Simulation summary

When the reaction Si-O + H2O → Si-OH + H-O of one molecule with one Si-O bond in amorphous phase of TiSi2O6 (one representative site, d(Si–O) = 1.61 Å, ∠Si–O–Si = 134°, attacked Si bound to 4 O, leaving O to 2 Si) is calculated with PBE0-D3(BJ) on r2SCAN+rVV10 geometries (remark: a learned potential made the glass; the attacked bond doesn't fully break), the calculated zone-center band gap of the transition-state supercell is 5.71 eV and the calculated Γ-point electronic gap of the cell in the reaction's final state is 5.82 eV.
When the reaction Ta-O + HCl → Ta-Cl + H-O of one molecule with one Ta-O bond in amorphous phase of Ta2O5 (one representative site, d(Ta–O) = 1.9 Å, ∠Ta–O–Ta = 141°, attacked Ta bound to 6 O, leaving O to 2 Ta) is calculated with PBE0-D3(BJ) on r2SCAN+rVV10 geometries (remark: a learned potential made the glass; the molecule splits at another bond first; the attacked bond doesn't fully break), the calculated Γ-point electronic gap of the cell in the reaction's final state is 5.13 eV.
When the reaction Ge-O + NH3 → Ge-NH2 + H-O of one molecule with one Ge-O bond in amorphous phase of GeO2 (one representative site, d(Ge–O) = 1.77 Å, ∠Ge–O–Ge = 113°, attacked Ge bound to 4 O, leaving O to 2 Ge) is calculated with PBE0-D3(BJ) on r2SCAN+rVV10 geometries (remark: a learned potential made the glass), the calculated HOMO–LUMO gap at Γ of the initial molecule-free cell is 5.71 eV and the calculated band gap E_g of the simulation cell (Γ point, pre-reactive complex) is 5.24 eV.
We ran r2SCAN+rVV10 on the reaction In-O + H2 → In-H + H-O of one molecule with one In-O bond in amorphous phase of In2O3 (for one 2.23 Å bond chosen as representative, with 6 O around the In under attack and 4 In around the leaving O, at 101°, 103° and 114° to the bond) (remark: a learned potential made the glass; reducing the cations instead may be far more favourable) and found that its calculated zone-center band gap of the transition-state supercell is 1.26 eV and its calculated Γ-point electronic gap of the cell in the reaction's final state is 1.21 eV.
When the reaction La-O + HCl → La-Cl + H-O of one molecule with one La-O bond in amorphous La2Hf2O7 (at one 2.55 Å bond picked as typical, with the attacked La bonded to 8 O, and the leaving O to 2 Hf and 2 La at angles of 95°, 99° and 129° to the bond) is calculated with PBE0-D3(BJ) on r2SCAN+rVV10 geometries (remark: a learned potential made the glass; the molecule falls apart with no barrier; the attacked bond doesn't fully break), the calculated Γ-point electronic gap of the cell in the reaction's final state is 5.98 eV.
We ran PBE0-D3(BJ) on r2SCAN+rVV10 geometries on the reaction Ta-N + NH3 → Ta-NH2 + H-N of one molecule with one Ta-N bond in amorphous phase of Ta3N5 (for one 2.04 Å bond chosen as representative, with 6 N around the Ta under attack and 4 Ta around the leaving N, at 99°, 112° and 127° to the bond) (remark: a learned potential made the glass) and found that its calculated HOMO–LUMO gap at Γ of the initial molecule-free cell is 2.97 eV and its calculated band gap E_g of the simulation cell (Γ point, pre-reactive complex) is 2.92 eV.
When the reaction Si-OH + CH3OH → Si-OCH3 + H2O of one molecule with one Si-OH bond in amorphous SiO2 containing one OH for every six silicon atoms (simulated as Si36O75H6) (at one typical 1.61 Å bond of the attacked SiO4 unit, leaving O attached to 1 H and 1 Si, its other bond at 127° to this one) is calculated with PBE0-D3(BJ) on r2SCAN+rVV10 geometries (remark: the glass is a bond-switching model; the highest of 2 saddles; a higher saddle may lie on the way), the calculated zone-center band gap of the transition-state supercell is 6.98 eV.
When the reaction Si-O + NH3 → Si-NH2 + H-O of one molecule with one Si-O bond in amorphous phase of Hf2Si2O5N2 (one low-TS site: 1.61 Å Si–O bond, target Si with 3 O and 1 N nearest neighbours, departing O with 1 Si and 1 Hf nearest neighbours at an angle of 166° to the bond) is calculated with PBE0-D3(BJ) on r2SCAN+rVV10 geometries (remark: a learned potential made the glass), the calculated HOMO–LUMO gap at Γ of the initial molecule-free cell is 4.85 eV and the calculated band gap E_g of the simulation cell (Γ point, pre-reactive complex) is 4.88 eV.
When the reaction Al-O + HCl → Al-Cl + H-O of one molecule with one Al-O bond in amorphous phase of LaAlO3 (at one 1.74 Å bond picked for a low transition state and for a low product, with the attacked Al bonded to 4 O, and the leaving O to 2 Al and 1 La at angles of 121° and 143° to the bond) is calculated with PBE0-D3(BJ) on r2SCAN+rVV10 geometries (remark: a learned potential made the glass), the calculated HOMO–LUMO gap at Γ of the initial molecule-free cell is 6.04 eV.
We ran PBE0-D3(BJ) on r2SCAN+rVV10 geometries on the reaction Si-O + CH3OH → Si-OCH3 + H-O of one molecule with one Si-O bond in non-crystalline silicon oxycarbide containing 9 atom % C but no H (simulation cell Si42C10O64) (local geometry of one 1.68 Å bond selected for low product-state energy: target Si linked to 3 O and 1 C, outgoing O to 2 Si with a bridging angle of 125°) (remark: the glass is a bond-switching model) and found that its calculated HOMO–LUMO gap at Γ of the initial molecule-free cell is 7.16 eV, its calculated band gap E_g of the simulation cell (Γ point, pre-reactive complex) is 7.28 eV, its calculated zone-center band gap of the transition-state supercell is 7.27 eV and its calculated Γ-point electronic gap of the cell in the reaction's final state is 7.42 eV.
When the reaction Si-N + HBr → Si-Br + H-N of one molecule with one Si-N bond in Si28B24N54C8H10 model of amorphous SiBCN with 8 at.% hydrogen (one representative 1.67 Å bond, attacked Si coordinated by 3 N and 1 C, leaving N by 3 Si at 124° and 140° to that bond) is calculated with PBE0-D3(BJ) on r2SCAN+rVV10 geometries (remark: the glass is a bond-switching model; this glass's gap and easiest reactions may be those of defects; the attacked bond doesn't fully break), the calculated zone-center band gap of the transition-state supercell is 3.98 eV and the calculated Γ-point electronic gap of the cell in the reaction's final state is 3.90 eV.
We ran r2SCAN+rVV10 on the reaction Si-CH3 + HBr → Si-Br + CH4 of one molecule with one Si-CH3 bond in hydrogenated a-SiC containing 42 atom % H (Si40C44H60 supercell) (one Si–C bond (1.88 Å, chosen for a low saddle-point energy), Si under attack 4-fold coordinated by C, leaving C shared by 3 H and 1 Si at 106°, 108° and 120° to the bond) (remark: the glass is a bond-switching model) and found that its calculated HOMO–LUMO gap at Γ of the initial molecule-free cell is 3.07 eV, its calculated band gap E_g of the simulation cell (Γ point, pre-reactive complex) is 3.07 eV, its calculated zone-center band gap of the transition-state supercell is 2.96 eV and its calculated Γ-point electronic gap of the cell in the reaction's final state is 3.00 eV.
When the reaction Si-O + NH3 → Si-NH2 + H-O of one molecule with one Si-O bond in densified SiO2 glass (one representative site, d(Si–O) = 1.62 Å, ∠Si–O–Si = 137°, attacked Si bound to 4 O, leaving O to 2 Si) is calculated with PBE0-D3(BJ) on r2SCAN+rVV10 geometries (remark: the glass is a bond-switching model), the calculated HOMO–LUMO gap at Γ of the initial molecule-free cell is 8.19 eV and the calculated band gap E_g of the simulation cell (Γ point, pre-reactive complex) is 7.50 eV.
We ran PBE0-D3(BJ) on r2SCAN+rVV10 geometries on the reaction Al-O + HBr → Al-Br + H-O of one molecule with one Al-O bond in amorphous phase of Al2SiO5 (bond selected as typical, Al–O distance 1.75 Å, first shell of 4 O for the attacked Al and 3 Al for the leaving O, Al–O–Al angles involving the bond 93°, 146°) (remark: a learned potential made the glass) and found that its calculated HOMO–LUMO gap at Γ of the initial molecule-free cell is 6.51 eV.
When the reaction Zr-O + NH3 → Zr-NH2 + H-O of one molecule with one Zr-O bond in amorphous phase of Zr2Al2O7 (one site picked for a low TS, d(Zr–O) = 2.17 Å, CN(attacked Zr) = 7 O, CN(leaving O) = 1 Al + 2 Zr, angles to the bond at O = 99°, 138°) is calculated with r2SCAN+rVV10 (remark: a learned potential made the glass), the calculated HOMO–LUMO gap at Γ of the initial molecule-free cell is 3.92 eV and the calculated band gap E_g of the simulation cell (Γ point, pre-reactive complex) is 3.94 eV.
We ran PBE0-D3(BJ) on r2SCAN+rVV10 geometries on the reaction B-O + HBr → B-Br + H-O of one molecule with one B-O bond in B/P co-doped amorphous silica (3 B and 2 P per 14 Si, Si28B6P4O75 supercell) (attack at B 3-fold coordinated by O, leaving O linked to 1 B and 1 Si with a 134° bond angle, one 1.35 Å bond chosen for low product energy) (remark: the glass is a bond-switching model; the attacked bond doesn't fully break) and found that its calculated zone-center band gap of the transition-state supercell is 6.17 eV and its calculated Γ-point electronic gap of the cell in the reaction's final state is 6.84 eV.